α-quartz SiO2 (P3221), S on O's site next to Sn on Si's site, charge +1, spin 1/2, about C1 symmetry, nucleus: O with 1 Si at 1.62 Å and 1 Sn at 1.91 Å, 3.04 Å from the atom with the most spin
functional: DD-PBE0 on HSE06 geometries
isotropic ¹⁷O hyperfine constant A_iso: -7.79 MHz
electron–nuclear dipolar coupling constant T for ¹⁷O (A∥ = A_iso + 2T): -3.66 MHz
oxygen-17 quadrupole coupling constant (QCC): -6.05 MHz
local spin population from Voronoi analysis: 0.020 electrons

h-BN, V_B center, spin state with total moment 1 μB for defect charge 0 and 2 μB for defect charge -1
functional: DFT-r2SCAN
remark: may be a broken-symmetry spin state; such barriers missed their lab check, and real ones can be far lower
ΔEb for hole capture, q = -1 (classical, from potential energy curves along the configuration coordinate): 0.30 eV
Marcus activation energy for hole capture by the defect in charge state -1: 0.28 eV

HfSiO4 (I41/amd), Ti on Hf's site next to interstitial H, charge 0, spin 1/2, about C1 symmetry, nucleus: O with 1 Si at 1.61 Å, 1 Ti at 2.03 Å and 1 Hf at 2.20 Å, 2.03 Å from the atom with the most spin
functional: r²SCAN on HSE06 geometries
remark: in a test radical the isotropic part was over 25% off the all-electron value
isotropic ¹⁷O hyperfine constant A_iso: 3.13 MHz
electron–nuclear dipolar coupling constant T for ¹⁷O (A∥ = A_iso + 2T): -2.63 MHz

solid Ti(C13H19)2 (C13H19 has SMILES C=C(C)[CH-]C1=CCC2CC1C2(C)C), molecular solid, space group P212121, 8 formula units in the primitive cell
functional: rev-vdW-DF2
remark: this method missed its lab check on differences between like compounds; this functional's sublimation energies depend on the pseudopotentials
static energy of sublimation ΔE_sub, phonons and molecular vibrations excluded: 138.1 kJ mol⁻¹
heat of sublimation at 298 K (approximated as static energy − 2RT): 133.2 kJ mol⁻¹
intermolecular cohesive energy (molecules fixed in their crystal conformation): 141.9 kJ mol⁻¹
energy of the gas-phase optimised molecule relative to the isolated molecule in its crystal conformation: -3.7 kJ mol⁻¹

the aqueous half-reaction [VOF(OH)(H2O)3] + e⁻ ⇌ [VF(OH)3(H2O)]⁻ + H2O
functional: ωB97M-V/SMD//B3LYP-D4 with no outer waters and a literature proton hydration energy
remark: this method missed its lab check; the method's mean absolute error on like measurements is 0.49 V
standard-state reduction potential referenced to SHE: 0.13 V

Cr on Mo's site beside an adatom of H in free-standing monolayer 2H-MoTe2
functional: r²SCAN+rVV10 + spin-orbit coupling
remark: the same atoms are lower as another defect; such values missed their lab check
(+1/0) charge transition level above the VBM: 0.02 eV
donor ionization energy (+1/0): 1.02 eV
defect level ε(+1/0) with respect to the vacuum level: -4.93 eV
acceptor ionization energy (0/-1): 0.81 eV
(0/-1) charge transition level below the CBM: 0.23 eV
defect level ε(0/-1) with respect to the vacuum level: -4.14 eV

amorphous 5:1:6 indium-gallium-zinc oxide, O atom (bonded to 2 In and 1 Zn; 3.39 Å from the defect) at two interstitial H from a split H2 (charge 0; as one H on metal and a hydroxyl; the metals nearest to either H are Zn at 1.7 Å, Zn at 1.8 Å, In at 2.7 Å, Zn at 2.7 Å and Zn at 2.7 Å)
functional: DFT-r2SCAN
remark: such values missed their lab check; a learned potential made the glass
¹⁷O quadrupole coupling constant (C_Q): 5.44 MHz
quadrupolar asymmetry: 0.35

Nb3Al (Pm-3n), free-standing 1.24 nm thick (100) film, 9 atomic layers, both faces Al/Nb-terminated, 300 K, current along the more conductive in-plane <100> axis
functional: RPBE on rescaled r²SCAN geometries
remark: not checked against measurements; functionals differ widely on its moments
width-normalised Sharvin conductance GSh/W: 8.30 G₀/nm
area-specific ballistic conductance G_bal/A: 0.517 ×10¹⁵ S/m²
ballistic G/A as a fraction of the bulk value: 0.538
conductivity relative to bulk at the same constant relaxation time: 0.422

reaction of H3PO4 with Si(OH)2F–OSiH3 (model compound for SiO2) that cleaves the Si–O linkage in aqueous solution, explicit solvation by 4 further H2O, 1 mol dm⁻³ etchant, associative mechanism as an alternative to the lowest route found
functional: PBE0-D3(BJ)/SMD//B3LYP-D4
remark: this method missed its lab check
effective activation Gibbs energy at 25 °C (maximum rise above the lowest preceding minimum, reactants included): 61.5 kJ mol⁻¹

rhombohedral BaTiO3, Pb_Ba center
functional: DD-RSH-CAM
remark: spin-orbit coupling matters here, and is left out
(+2/0) charge transition level above the VBM: 1.19 eV
(+2/0) charge transition level below the CBM: 4.00 eV

reaction of HCl with Ge(SiH3)3–OH (model compound for SiGe) that cleaves the Ge–O linkage in aqueous solution, associative reaction path, 1 M etchant as a preformed complex, 3 added explicit waters
functional: PBE0-D3(BJ)/SMD//B3LYP-D4
remark: this method missed its lab check; the change with temperature is unreliable
log10 of the pseudo-first-order Eyring rate constant per bond in s⁻¹ at 80 °C and 1 mol/L preassociated etchant: 7.2

amorphous In-Zn-O with In:Zn = 2:1, O atom (bonded to 3 In; 2.82 Å from the defect) at two interstitial H from a split H2 (charge 0; as one H on metal and a hydroxyl; the metals nearest to either H are Zn at 1.7 Å, In at 2.1 Å, In at 2.6 Å, In at 2.8 Å and In at 2.9 Å)
functional: HSE06 on r²SCAN geometries
remark: such values missed their lab check; a learned potential made the glass
¹⁷O quadrupole coupling constant (C_Q): 5.37 MHz